Relaxed structures from a DFT study of the reaction Ti(N(CH3)2)4* → Ti(CH3NCH2)(N(CH3)2)3* + H* on Si-terminated C54-TiSi2(111) precovered with 3.9 N(CH3)2 per nm²

They can include metastable forms and reference structures, such as a clean host or a free molecule. Learned potentials proposed many of the starting structures, and made any amorphous part.

A slab (C14H42N7Si64Ti32), relaxed in rev-vdW-DF2 with the first 40 atoms held:
159
Lattice="13.9682 0 0 -5.9337 13.0041 0 0 0 30" pbc="T T F"
Si 10.981 0.555 6
Si 1.509 2.181 6
Si 6.006 3.806 6
Si 10.502 5.432 6
Si 1.03 7.057 6
Si 5.526 8.683 6
Si -3.946 10.308 6
Si 0.551 11.934 6
Si 8.08 1.548 6.934
Si -1.392 3.174 6.934
Si 3.104 4.799 6.934
Si 7.601 6.425 6.934
Si -1.871 8.05 6.934
Si 2.625 9.676 6.934
Si 7.122 11.301 6.934
Si -2.35 12.927 6.934
Ti 13.449 0.798 7.256
Ti 3.977 2.423 7.256
Ti 8.473 4.049 7.256
Ti -0.999 5.674 7.256
Ti 3.498 7.3 7.256
Ti 7.994 8.925 7.256
Ti -1.478 10.551 7.256
Ti 3.019 12.176 7.256
Ti 6.051 0.165 8.19
Ti 10.548 1.791 8.19
Ti 1.076 3.416 8.19
Ti 5.572 5.042 8.19
Ti 10.068 6.667 8.19
Ti 0.597 8.293 8.19
Ti 5.093 9.918 8.19
Ti -4.379 11.544 8.19
Si 1.948 1.04 8.512
Si 6.445 2.666 8.512
Si 10.941 4.291 8.512
Si 1.469 5.917 8.512
Si 5.965 7.542 8.512
Si -3.506 9.168 8.512
Si 0.99 10.793 8.512
Si 5.486 12.419 8.512
Si 8.486 0.46 9.446
Si 12.989 2.072 9.448
Si 3.521 3.709 9.445
Si -1.435 6.943 9.439
Si 3.032 8.577 9.433
Si 7.507 10.207 9.427
Si -1.948 11.836 9.436
Si 8.026 5.327 9.452
Si 4.332 1.306 9.729
Si 8.838 2.925 9.731
Si -0.626 4.533 9.71
Si 3.863 6.179 9.72
Si 8.345 7.798 9.682
Si -1.125 9.423 9.736
Si 7.876 12.677 9.739
Si 3.384 11.049 9.755
Si 10.945 0.67 10.575
Si 1.472 2.314 10.592
Si 5.961 3.944 10.582
Si 10.426 5.504 10.55
Si 0.976 7.151 10.584
Si 5.415 8.767 10.604
Si -3.995 10.407 10.579
Si 0.531 12.054 10.569
Ti 6.808 1.547 11.137
Ti 11.314 3.151 11.119
Ti 1.86 4.795 11.122
Ti 6.346 6.423 11.103
Ti -3.127 7.995 11.074
Ti 1.351 9.637 11.097
Ti 5.842 11.258 11.127
Ti -3.628 12.902 11.111
Ti 7.819 8.971 11.834
Ti 8.416 4.151 11.95
Ti -1.036 5.728 11.866
Ti 3.368 7.357 11.905
Ti 13.387 0.834 12.025
Ti 3.93 2.498 12.003
Ti -1.619 10.54 12.026
Ti 2.908 12.216 12.026
Si 4.779 0.068 12.119
Si 8.342 11.44 12.145
Si 9.296 1.752 12.169
Si -0.146 3.38 12.207
Si 4.34 5.042 12.218
Si 8.761 6.673 12.168
Si -0.632 8.182 12.161
Si 3.818 9.821 12.21
Si 11.026 0.143 12.923
Si 1.625 1.732 12.943
Si 6.131 3.435 12.94
Si 10.659 5.343 12.919
Si -3.974 9.724 12.902
Si 0.555 11.432 12.904
Si 1.142 6.806 13.211
Si 5.7 8.696 13.262
N 12.309 0.641 14.112
N 2.894 2.408 14.08
N 7.365 4.169 14.074
H 6.36 6.047 14.103
N -2.717 10.155 14.134
N 1.79 11.921 14.128
H 1.915 4.294 14.179
H 7.02 0.896 14.321
H 11.696 2.671 14.259
H -2.19 8.111 14.383
H -3.434 12.119 14.405
H 3.99 0.646 14.532
H 2.314 9.891 14.455
H 6.854 11.605 14.49
H 8.493 2.445 14.576
C 2.529 3.635 14.802
C 6.979 5.417 14.754
H -1.116 6.087 14.844
C 7.438 0.098 14.947
C 12.104 1.874 14.893
N 0.938 6.54 14.941
H 7.956 8.762 14.909
C 3.61 1.541 15.031
C 8.109 3.353 15.047
H 7.887 5.981 15.028
N 5.854 8.726 15.018
C -2.214 9.042 14.963
C 2.272 10.841 15.005
C -2.992 11.308 14.997
C 6.842 12.572 15.013
H 3.447 4.178 15.089
H -0.898 2.217 15.303
H 2.988 6.731 15.322
H -1.189 9.265 15.308
H 8.369 0.453 15.421
H 4.477 2.099 15.43
H 8.975 3.937 15.407
H 3.285 11.085 15.368
H 7.866 12.797 15.359
H 3.811 8.676 15.454
H -2.053 11.66 15.458
C -0.298 6.138 15.579
H 11.409 1.69 15.735
H 1.964 3.385 15.721
H 6.407 5.194 15.676
C 7.153 8.81 15.661
H 0.777 12.859 15.749
H -2.867 8.893 15.845
H -3.696 11.034 15.808
H 2.959 1.25 15.879
H 7.478 3.086 15.919
C 2.04 6.653 15.873
H 1.6 10.716 15.877
H 6.178 12.49 15.896
H -0.202 5.133 16.041
C 4.773 8.703 15.976
H 7.263 9.759 16.226
H -0.589 6.846 16.382
H 7.296 7.98 16.382
H 2.095 5.767 16.534
H 1.939 7.542 16.529
H 4.835 7.816 16.639
H 4.794 9.6 16.629
